Computed values

Crystal & Symmetry & System & Theory & Remark & Result \\
\hline
ordered Mg0.5Zn0.5S & P-4m2 & In-on-Zn substitution, substituted fraction x = 1/8 & AM05 & - & net magnetic moment of the simulation cell (spin only) 0.924 μ_B; largest local spin magnetic moment μ_spin 0.244 μ_B \\
AuAg2Sn & I-4m2 & (100) face, 6.5-Å-thick slab & HISS & - & vacuum work function 4.3 eV \\
MgYPd5P2 & P4/mmm & - & MS-B86bl & - & average DOS within approximately ±0.4 eV of the Fermi level 0.269 states/eV per atom \\
ScBiRu2O6 & R3 & neutral native O interstitial, supercell size: 30 atoms & BEEF-vdW & doubtful: the average over energy may be far from the value at the Fermi level itself, and can even change the other way & average DOS within approximately ±0.4 eV of the Fermi level 0.641 states/eV per atom \\
1T-HfTe2 & P-3m1 & I-on-Te substitution, substituted fraction x = 1/18 & r2SCAN+D3(BJ) & - & average DOS within approximately ±0.4 eV of the Fermi level 0.267 states/eV per atom \\
TiCoAl & P-62m & - & PBEsol & without LO-TO splitting & highest-frequency Γ mode without LO–TO splitting 389 cm-1 \\
Bi3SbO2S4 & Cm & - & MACE-MPA-0 (machine-learned potential) & doubtful: it relaxed to a cell whose proportions differ from the given one's by over 8% & incompressibility 33 GPa \\
TaAg6Pt2 & Immm & - & PET-OMAD-S (machine-learned potential) & - & cell volume per atom 16 Å3/atom \\
Y2VO5 & C2/c & Fe substituting for V, 1 in 4 & r2SCAN & doubtful: the cell isn't fully relaxed & net magnetic moment of the simulation cell (spin only) 7 μ_B; largest local spin magnetic moment μ_spin 3.775 μ_B \\
ordered Mg0.5Zn0.5Sc & P4mm & Ga-on-Zn substitution, substituted fraction x = 1/8 & r2SCAN & - & lattice parameter a 3.159 Å; lattice parameter c 8.454 Å; ⟨d⟩ from the doped site to its 12 NNs 2.976 Å; change in average atomic volume 0.038 % \\
ordered MoS0.5Se0.5Te & Cm & free-standing 2D crystal, 1L & rVV10 & doubtful & VBM depth below vacuum 5.3 eV \\
In4AlAs3Sb2 & P1 & Pb substituting for In (site 2 of 4), 1 in 12 & SCAN+rVV10 & doubtful: it includes the strain energy of another functional's geometry & substitutional energy 1.0 eV \\
Cu2HfS3 & P21/m & - & r2SCAN & - & onset energy of strong light absorption (abs. coeff. 10/μm) 2.106 eV; R(589 nm) 33.76 %; optical constant n at 589 nm 3.712; optical constant k at λ = 589 nm 0.464; optical constant n at 193 nm 2.160; optical constant k at λ = 193 nm 1.284 \\
SrAu2AgZn2 & P-3m1 & (11-20) face, 8.9-Å-thick slab & optPBE-vdW & - & vacuum work function 3.9 eV \\
B6P5Sb & Cm & Ge-on-P substitution (site 4 of 5), substituted fraction x = 1/10 & r2SCAN & - & theoretical largest spacing between adjacent energy levels near the Fermi level 0.511 eV; theoretical E_LUMO − E_HOMO 0.000 eV \\
Hf2CN & P4/nmm & (110) face, 11.4-Å-thick slab & r2SCAN+SOC & doubtful: it includes the strain energy of another functional's geometry & specific surface energy 1.8 J m-2 \\
Ba2SrV2O8 & R-3m & neutral vanadium vacancy defect, supercell size: 26 atoms & RS-DDH & doubtful: the cell's symmetry or starting geometry may have kept it from a lower structure & theoretical largest spacing between adjacent energy levels near the Fermi level 2.689 eV; theoretical E_LUMO − E_HOMO 2.689 eV; net magnetic moment of the simulation cell (spin only) 1 μ_B; largest local spin magnetic moment μ_spin 0.264 μ_B \\
Fe3Co2Pt4Ni & Pmm2 & (110) face, 8.6-Å-thick slab & PBEsol & - & specific surface energy 2.1 J m-2 \\
Na2AgP & Cmcm & Pb-on-Na substitution, substituted fraction x = 1/16 & HSE06 & - & theoretical largest spacing between adjacent energy levels near the Fermi level 0.636 eV; theoretical E_LUMO − E_HOMO 0.000 eV \\
Ti3Zn2O & P4_132 & (001) face, 6.7-Å-thick slab & HSE06 & doubtful: it includes the strain energy of another functional's geometry & specific surface energy 2.0 J m-2 \\
Ca5Mg & P-6m2 & (11-20) face, 5.7-Å-thick slab & r2SCAN & - & avg. NN distance rNN 3.562 Å; height difference between the highest and lowest nuclei in the film 3.955 Å; shortest interatomic distance d_min 3.166 Å \\
HfSe2 & R-3m & free-standing 2D crystal, 4-layer stack & r2SCAN+D3(BJ) & - & E_vac − E_CBM 5.1 eV \\
TaRu5 & P-62m & - & PBEsol & - & formation energy -0.1 eV/atom \\
ordered ScOCl0.5Br0.5 & - & Se-on-Br substitution in a sheet, substituted fraction x = 1/4 & MS-PBEl & doubtful & E_vac − E_CBM 6.2 eV \\
Mo4Ni3 & Cmmm & Fe substituting for Mo (15-fold site), 1 in 16 & PBEsol & doubtful: the cells may be in different spin or electronic states, so their differences needn't come from the stated change & average DOS within approximately ±0.4 eV of the Fermi level 1.107 states/eV per atom \\
LuFe4B & P6/mmm & neutral Lu vacancy defect (20-fold site), supercell size: 36 atoms & v2-sregTM & - & average DOS within approximately ±0.4 eV of the Fermi level 0.708 states/eV per atom; spin polarization near the Fermi level -30.38 %; net magnetic moment of the simulation cell (spin only) 48.02 μ_B; largest local spin magnetic moment μ_spin 2.582 μ_B \\
Rb6HgS4 & P6_3mc & Au-on-Hg substitution, substituted fraction x = 1/4 & r2SCAN & - & lattice parameter a 10.40 Å; lattice parameter c 7.957 Å; ⟨d⟩ from the doped site to its 4 NNs 2.574 Å; change in average atomic volume -0.561 % \\
Ga2GeS & I-42d & - & PBEsol & - & incompressibility 64 GPa \\
SrLa2Ag & P4mm & (110) surface, 5.3 Å film & PET-OMAD-S (machine-learned potential) & - & specific surface energy 0.5 J m-2 \\
Cs2AlH5 & P4/mmm & - & LDA & - & elastic stiffness constant C44 27.26 GPa; Poisson's ratio (Hill) 0.192; longitudinal sound speed in the polycrystalline material 3.779 km/s; isotropic aggregate VS 2.333 km/s; elastic Debye temperature θD 293.8 K \\
Mn2GeO4 & Pbam & (010) face, 4.6-Å-thick slab & SevenNet-l3i5 (machine-learned potential) & not the ground state & specific surface energy 1.0 J m-2 \\
W4Co8Ni3Pt & I4/mmm & - & r2SCAN & - & ρ 13.95 g/cm³; avg. NN distance rNN 2.489 Å; lattice parameter a 7.325 Å; lattice parameter c 7.003 Å; average distance from Pt to its 12 nearest neighbors 2.601 Å; average distance from Ni to its 12 nearest neighbors 2.536 Å \\